Calculated properties

We ran r²SCAN with HSE06 band edges on Mo2B on AlGaN2(0001) (remark: this method failed its lab check) and found that its n-SBH is 1.28 eV and its p-SBH is 2.90 eV.
We ran r²SCAN+rVV10 with HSE06 band edges on monolayer GaSe on TaS2 (remark: this method failed a lab check: a barrier's change between two contacts, against spectra) and found that its n-SBH is 2.428 eV and its p-SBH is 0.56 eV.